First-principles data

1. ScZrSi2P2 (space group P4mm), on the lattice of ScZrSi2As2: r2SCAN meta-GGA (remark: without LO-TO splitting) highest-frequency Γ mode without LO–TO splitting 307 1/cm
2. BaSi2 (space group P6/mmm): HSE06 hybrid DFT lowest zone-centre optic mode frequency (negative when imaginary) -119.2 1/cm
3. MgK2ZnH6 (space group Fm-3m): PET-MAD-S 1.6 (machine-learned potential) VRH Poisson's ratio 0.195, speed of sound (longitudinal, polycrystalline) 6.088 km/s, polycrystalline shear wave velocity 3.749 km/s, θ_D^el 539.4 K
4. Sr3Co2O6 (space group I4/mmm): PET-OMat-S (machine-learned potential) Hill-averaged shear modulus G_H 42.32 GPa, Hill Young's modulus E_H 108.5 GPa, elastic stiffness coefficient c11 101.3 GPa, elastic stiffness coefficient c12 68.05 GPa, elastic stiffness coefficient c13 62.00 GPa, elastic stiffness coefficient c33 176.9 GPa
5. Mg3Ga (space group Pm-3m): HSEsol calculated energy band gap 0.00 eV
6. CuNb2O6 (space group P-1): optPBE-vdW (remark: not the ground state) magnetic moment per atom 0.11 Bohr magnetons per atom
7. orthorhombic SiS2 (space group Ibam): HSE06+D3(BJ) (remark: doubtful: it includes the strain energy of another functional's geometry) heat of formation -0.83 eV/atom; vs lab value: formation enthalpy -250.6 kJ/mol (298 K)
8. ScZnRhO4 (space group Imma), +1.5% biaxial strain in the (100) plane, other dimensions held: r2SCAN meta-GGA (remark: doubtful) ε(0) 13.9
9. 2H-YCuO2, -1% biaxial strain in the (0001) plane: DFT (PBEsol) ε(0) 10.8
10. MoSiGe (space group P3212): PBEsol+DMFT largest screened d-shell local moment in the paramagnetic phase 0.000 μ_B, highest instantaneous on-site magnetic moment of the d electrons 1.697 μ_B
11. Y2SiSe (space group P4/mmm): MS2 (remark: doubtful: it includes the strain energy of another functional's geometry) heat of formation -1.40 eV/atom
12. CsAt (space group Pm-3m): r2SCAN+D3(BJ)-ATM average electronic part of the relative permittivity 3.455, orientationally averaged refractive index in the long-wavelength limit 1.859, extraordinary minus ordinary refractive index 0.000
13. Lu2RuNi3 (space group R-3m), -2.4% biaxial strain in the (10-10) plane: WC atomic volume 14.3 Å3/atom
14. GeAs2Te4 (space group R-3m), +1.2% biaxial strain in the (0001) plane: r2SCAN+rVV10+SOC strain energy 2.347 meV per atom, ⟨σ_∥⟩ (tension positive) 1.108 GPa
15. Ta2TiVC4 (space group Pmm2): r2SCAN meta-GGA atomic volume 10.8 Å3/atom
16. Na2LiCe3S6 (space group C2/m): AM05 maximum spin magnetic moment on a single atom 0.911 μ_B
17. antifluorite K2S: r2SCAN meta-GGA calculated energy band gap 2.76 eV
18. body-centered cubic Rh: r2SCAN meta-GGA density ρ 11.96 g/cm^3, average nearest-neighbour interatomic distance 2.648 Å, lattice parameter along the a axis 3.058 Å, shortest interatomic distance involving Rh 2.648 Å; vs lab value: Rh (fcc, Fm-3m): density 12.4 g/cm³ (298 K)
19. Zr3SeS2H3Cl3 (space group Cm): DFT-LDA (remark: doubtful: it includes the strain energy of another functional's geometry) heat of formation -1.52 eV/atom
20. PbCdSn2Te4 (space group P2/m): DFT-LDA atomic volume 30.0 Å3/atom
21. ordered AlSe0.5S0.5 (space group Pmn21): SCAN+rVV10 atomic volume 24.2 Å3/atom
22. ordered Mg0.4Cd0.6S (space group Imm2), +1% biaxial strain in the (100) plane: r2SCAN+D3(BJ)-ATM strain energy 1.400 meV per atom, ⟨σ_∥⟩ (tension positive) 0.940 GPa
23. AgGa3As2Se2 (space group P-4m2): DFT (PBEsol) atomic volume 23.6 Å3/atom
24. InAsS3Se (space group P1): DFT (PBEsol) calculated energy band gap 1.35 eV
25. Ba2AsCl (space group R-3m), on the lattice of Ba2PCl: DFT-LDA calculated energy band gap 0.68 eV
26. La4Al2O (space group I4/mmm): SevenNet-0 (machine-learned potential) elastic stiffness coefficient c44 4.92 GPa, VRH Poisson's ratio 0.397
27. MgTiAg4 (space group Cmmm): DFT (PBEsol) lowest zone-centre optic mode frequency (negative when imaginary) 18.11 1/cm
28. Ni4Ag (space group C2/m): HSE06 hybrid DFT density of states within about 0.4 eV of the Fermi energy 0.280 states/eV per atom, spin polarization around the Fermi energy -26.63 %, maximum spin magnetic moment on a single atom 1.089 μ_B
29. ordered Cs2CdSn0.5Si0.5 (space group Amm2): SCAN electron effective mass 0.46 mₑ
30. CsKMg2P2 (space group P4mm): DFT (PBEsol) heat of formation -0.65 eV/atom
31. CaCuSn (space group P4/nmm): DFT (PBEsol) atomic volume 22.6 Å3/atom
32. MgHfPtZn (space group F-43m), at 5 GPa: optPBE-vdW lowest zone-centre optic mode frequency (negative when imaginary) 104.5 1/cm